DFT results

At the r2SCAN level, the intermetallic Li2Sr3Sn5 (010) surface [Cmcm] shows an adsorption energy of intact NH3 (r²SCAN) of -0.62 eV.